Computed values

## amorphous In-Ga-O with In:Ga = 1:2, O atom (neighbours In at 2.11 Å (which has 5 O), Ga at 2.14 Å (5 O), In at 2.18 Å (6 O), In at 2.19 Å (5 O)), undefected host, quenched structure no. 5
r2SCAN results
remark: not checked against measurements; a learned potential made the glass
ΔEB(O 1s, initial state) with respect to the pristine-film O average: 0.22 eV